When K2H2SSe (Pm) is calculated with r2SCAN, the formation energy is -0.9 eV per atom.
When VMo4 (R-3m) is calculated with HISS (remark: without LO-TO splitting), the highest zone-center phonon is 301 cm⁻¹.
We ran evGW@r²SCAN on Pb4SnS3Se2 (#44) and found that its computed band gap is 0.3 eV.
We ran r²SCANh on Hg3S2Se (#15) and found that its computed band gap is 2.3 eV.